DFT results

| crystal | space group | case | method | fraction of bulk bonds broken in the ideal cut (bond cutoff 3.13 Å) [%] | fraction of undercoordinated atoms in the ideal bulk-cut structure [%] |
|---|---|---|---|---|---|
| tetragonal MoSi2 | I4/mmm, #139 | free-standing wire, 2 nm across and running along [110],, 106 atoms per unit cell, composition Mo36Si70 | r2SCAN meta-GGA | 13 | 43 |